Computed values

optB88-vdW//rev-vdW-DF2 gives CNH* decomposition to NH* and C* over Si/Ti-terminated TiSi2(131) (C54 phase, a < b < c) (remark: not checked against measurements; the surface itself rearranges) a reaction energy at infinite separation of the adsorbed species of -0.84 eV.
HSE06 on r2SCAN geometries predicts that an O atom (bonded to 1 Ga and 2 Zn; 3.83 Å from the defect) at interstitial H (charge +1; as a hydroxyl; nearest metals In at 2.6 Å, In at 2.7 Å, Zn at 2.9 Å, In at 3.2 Å and In at 3.3 Å) in In-Ga-Zn oxide (amorphous, 4:2:3 metal atomic ratio) (remark: such values missed their lab check; a learned potential made the glass; the sign means little, as η is near 1) has a ¹⁷O quadrupolar coupling constant C_Q of 3.28 MHz.
optB88-vdW//r2SCAN+rVV10 predicts that the reaction N-H* + butanal → N-(butanal·H)* on AlN(0001), with NH2 on three in four of the top Al atoms and NH3 on the rest (1.00 nm² cell) (remark: r2SCAN+rVV10 missed its lab check on barriers; the polar slab has an unscreened field) has a transition-state energy referenced to the reactants at infinite separation of 0.15 eV.
r2SCAN meta-GGA gives F on O's site next to Zr on Si's site in alpha-quartz SiO2 (P3221) (charge +1, C1 symmetry) a bond length r(F–Si) in the defect centre of 1.581 angstrom and a net integrated spin magnetization of 0 μ_B.
r2SCAN+rVV10 gives tricarbonyl(trimethylenemethane)ruthenium adsorbed on a full inhibitor layer of benzotriazole (bound by benzotriazole → C6H5N3*; 1.9 per nm²) on bare Ru(0001) (1.57 nm² cell) a minimum interatomic distance between H of the adsorbed molecule and Ru of the substrate surface of 2.43 angstrom, a height of the precursor's Ru relative to the undisturbed layer's topmost non-H atom of 1.7 angstrom and a sum of the Bader net atomic charges over the adsorbed molecule of -0.06 e.
r2SCAN meta-GGA predicts that tetragonal magnesium metal (#139) (remark: not checked against measurements; in this method it relaxed into a higher symmetry; the lattice has imaginary phonons at 295 K in one or more functionals) has a Sharvin conductance per unit area through the (001) plane of 0.920 ×10¹⁵ S/m², a Sharvin conductance per unit area through the (100) plane of 0.921 ×10¹⁵ S/m², a Sharvin conductance per unit area through the (110) plane of 0.923 ×10¹⁵ S/m², a Sharvin conductance per unit area through the (101) plane of 0.921 ×10¹⁵ S/m², a Sharvin conductance per unit area through the (111) plane of 0.922 ×10¹⁵ S/m² and an orientation-averaged ballistic conductance per unit area of 0.919 ×10¹⁵ S/m².
r2SCAN+rVV10 predicts that one N2 molecule in amorphous sp²-bonded BN (at one cell's bottleneck, in a ring of 8 B and 8 N atoms, centred 2.1 Å from the nearest atom of the undisturbed glass, closest contact N to B 1.97 Å, at the transition state) (remark: the glass is a bond-switching model; for the intact gas, which may also react with the glass) has a highest harmonic frequency of the guest (host atoms fixed) of 2350 cm⁻¹, a 2nd largest harmonic wavenumber of the guest species with the host immobilized of 390 cm⁻¹, a 3rd largest harmonic wavenumber of the guest species with the host immobilized of 360 cm⁻¹, a harmonic wavenumber ν̃ of the 4th highest guest mode in a rigid glass matrix of 220 cm⁻¹ and a harmonic wavenumber ν̃ of the 5th highest guest mode in a rigid glass matrix of 170 cm⁻¹.
r2SCAN meta-GGA predicts that F occupying the oxygen site in amorphous 1:4:1 In-Ga-Zn oxide (relative to half a molecule each of F2 and O2, electron chemical potential at the CBM, O site with original nearest neighbours Ga at 1.83, 1.87 Å and In at 2.25 Å) (remark: a learned potential made the glass; not checked against measurements; one site in one model) has a formation energy in charge state +1 of -0.53 eV and a formation energy in charge state -1 of 1.12 eV.